tetragonal YScSn (P4/nmm) was studied in DFT-LDA, where its enthalpy of formation equals -0.72 eV atom⁻¹.

Within r2SCAN meta-GGA, tetragonal SrHfPt (P4/nmm) is found to have an enthalpy of formation of -0.80 eV atom⁻¹.

rhombohedral Y3ScO6 (R-3) was studied in DFT (PBEsol), where its enthalpy of formation equals -3.66 eV atom⁻¹.

tetragonal ordered RhCo2Al0.5Ga2.5 (I4/mmm) was studied in r2SCAN meta-GGA, where its enthalpy of formation equals -0.43 eV atom⁻¹.

Within PET-OMat-S (machine-learned potential), orthorhombic Pd4Si (Cmmm) is found to have an enthalpy of formation of -0.47 eV atom⁻¹.

Within vdW-DF2, Ca2MgN6C6O6 (R-3) is found to have an enthalpy of formation of -1.32 eV atom⁻¹.

Within MS1, tetragonal TaW2N3 (P4/mmm) is found to have an enthalpy of formation of -0.44 eV atom⁻¹.

AgAl3As2Te2 (P-4m2) was studied in DFT (PBEsol), where its enthalpy of formation equals -0.34 eV atom⁻¹.